{"compound": "AsLaSSr", "space_group": "R3m", "method": "r2SCAN", "ΔE_f [eV/atom]": -2.09}
{"compound": "O12Ru2Y5", "space_group": "C2/m", "method": "PBEsol", "ΔE_f [eV/atom]": -2.80}
{"compound": "BaIrP2Rh", "space_group": "I-4m2", "method": "PBEsol", "ΔE_f [eV/atom]": -0.97}
{"compound": "CoNiSn4", "space_group": "R-3m", "method": "r²SCAN+rVV10", "remark": "doubtful: it includes the strain energy of another functional's geometry", "ΔE_f [eV/atom]": -0.09}
{"compound": "Ir2NiSc3Sn3", "space_group": "P-62m", "method": "PET-OMat-S (machine-learned potential)", "ΔE_f [eV/atom]": -0.78}
{"compound": "HfPo", "space_group": "P6_3/mmc", "method": "PBEsol", "ΔE_f [eV/atom]": -0.19}
{"compound": "CrMo5N8Ti2", "space_group": "P3m1", "method": "AM05", "remark": "doubtful: it includes the strain energy of another functional's geometry", "ΔE_f [eV/atom]": -0.98}
{"compound": "Ag3PTe4", "space_group": "Pmn2_1", "method": "GAM", "remark": "doubtful: it includes the strain energy of another functional's geometry", "ΔE_f [eV/atom]": 0.06}
{"compound": "GaIn5P6", "space_group": "C2", "method": "PBEsol", "ΔE_f [eV/atom]": -0.23}
{"compound": "ordered ZnS0.25Te0.75", "space_group": "P-43m", "method": "LDA", "remark": "doubtful: it includes the strain energy of another functional's geometry", "ΔE_f [eV/atom]": -0.45}
{"compound": "Mg5Zn", "space_group": "R32", "method": "PBEsol", "ΔE_f [eV/atom]": 0.01}
{"compound": "In4MnRu3Sn4", "space_group": "P4", "method": "r2SCAN", "remark": "doubtful: it includes the strain energy of another functional's geometry", "ΔE_f [eV/atom]": -0.09}